DFT results

We ran PET-OMat-S (machine-learned potential) on the (100) tetragonal IrCu3 surface (P4/nmm) (5.4 Å thick) and found that its surface energy is 1.90 J/m2.

When the (100) orthorhombic HfPt2Cu surface (Pmmn) (9.1 Å thick) is calculated with PBEsol, the surface energy is 1.93 J/m2.

When a neutral native silicon interstitial (Si_i) in tetragonal CaPt4Si2 (P4_2/mnm) (28 atoms per supercell, pure elements as reference) is calculated with AM05 (remark: doubtful: it includes the strain energy of another functional's geometry), the defect formation energy is 1.57 eV.

We ran r2SCAN on Rh2AgZn3 (P4/mmm) and found that its lattice constant a is 3.062 Å, its lattice constant c is 8.959 Å, its density is 10.08 g/cm³, its mean distance to the nearest neighbour is 2.587 Å and its shortest distance between two atoms is 2.542 Å.

When tetragonal Hf5Te4 (I4/m) is calculated with r2SCAN+rVV10, the energy of formation is -0.74 eV/atom.

We ran r2SCAN on the (001) surface of YNiO3 (Pnma) (7.7 Å film) and found that its ionization energy is 5.88 eV.

We ran HSE06 on tin at the aluminum position (Sn_Al) (next to 3 Ag and 9 Al) in rhombohedral AgAl (R-3m) (site fraction 1/16) (remark: doubtful) and found that its density of states within about 0.4 eV of the Fermi level is 0.237 states/eV per atom.

When CaHgBr2 (R-3m) is calculated with HSE12s+SOC, the mean electron mass is 0.45 m_e.

We ran PBEsol on Sr2PtIn6 (P-3m1) and found that its volume is 25.4 Å³/atom.

We ran HISS on the (100) monoclinic Ta8Nb3 surface (C2/m) (7.7 Å thick) and found that its density of states within about 0.2 eV of the Fermi level is 0.880 states/eV per atom.

We ran HSE06 on Hf substituting for Ti in TiTa5Al2C4 (P3m1) (1 in 4) and found that its substitution energy is 0.32 eV.

We ran PBEsol on tetragonal In2GaAl2Sb5 (I-4m2) (remark: doubtful: the gap is so narrow that the bands may be inverted) and found that its hole mass (harmonic mean over directions) is 0.057 m_e.

We ran PBEsol on gold at the silver position (Au_Ag) in tetragonal Ba3MgAg2 (P4/mmm) (site fraction 1/8) and found that its density of states within about 0.4 eV of the Fermi level is 0.873 states/eV per atom.

We ran HSE06 on a neutral zirconium-site vacancy (V_Zr) (next to 2 Y and 10 Zr) in hexagonal YZr11 (P6/mmm) (36-atom simulation cell, Zr-rich chemical potentials) (remark: doubtful: it includes the strain energy of another functional's geometry) and found that its defect formation energy is 2.51 eV.

We ran MS-B86bl on the (100) tetragonal CaRuCoSi2 surface (I-4m2) (8.0 Å thick) and found that its work function is 4.07 eV.

We ran HISS on the (11-20) rhombohedral InGaNAs surface (R3m) (5.6 Å thick) and found that its calculated smallest direct gap is 1.445 eV.